We ran ωB97X-D3(BJ) on gaseous BH3(PH3)⁺ (doublet, cation of: trihydrido(phosphine)boron) and found that its maximum bond angle θ(H-B-P) is 123 deg.